formula	space group	system	functional	mean density of states in a window of roughly ±0.2 eV centred on E<sub>F</sub> [states/eV per atom]
TaN	Fm-3m	on the lattice of CrN	LDA (VWN)	0.330